First-principles data

We ran DFT-r2SCAN on monoclinic Au7La2Sb3 (C2/m, monoclinic) (treated as non-magnetic) and found that its atomic volume is 24 Å³/atom.
We ran r2SCAN+rVV10 on tetragonal AlCuP4Si2 (I-4, tetragonal) and found that its atomic volume is 18 Å³/atom.